{"formula": "N2H4* decomposition to 2 NH2* on the (110) surface of molybdenum already carrying 2.3 cyclopentadienyl (Cp) groups per square nanometer", "case": "slab cell with a surface area of 1.75 nm²", "xc": "r2SCAN+rVV10//rev-vdW-DF2", "remark": "the same calculation in rev-vdW-DF2 missed its lab check on clean surfaces' barriers", "activation barrier from the adsorbed reactant [eV]": 0.30, "reverse activation barrier from the separately adsorbed products [eV]": 3.33}
{"formula": "HgCd2", "sg": "I4/mmm", "xc": "r2SCAN + Boltzmann transport with electron-phonon scattering", "remark": "this method missed its lab check", "phonon-limited resistivity at 295 K (along a) [μΩ cm]": 13.9, "phonon-limited resistivity at 295 K (along c) [μΩ cm]": 11.7, "phonon-limited resistivity at 295 K (from the conductivity's mean over directions) [μΩ cm]": 13.1, "electron mean free path at 295 K, as ρλ over the phonon-limited resistivity [nm]": 8.34}